Simulation summary

crystal & method & remark & adsorption energy E_ads (negative = bound) [eV] & formation energy E_f with respect to gaseous CH4, NH3 and H2 [eV] \\
\hline
HCN surface species on a Ni2Al3(10-11) slab with aluminum termination & optB88-vdW//rev-vdW-DF2 & the same calculation in rev-vdW-DF2 missed its lab check & -2.54 & 0.56 \\